- amorphous InGaZnO4 of low density (5.53 g/cm³), O atom (bonded to 1 In, 2 Ga and 1 Zn at 1.84 to 2.41 Å), defect-free, quenched sample 1: HSE06 on r²SCAN geometries (remark: such values missed their lab check; a learned potential made the glass) C_Q (e²qQ/h) of ¹⁷O -3.64 MHz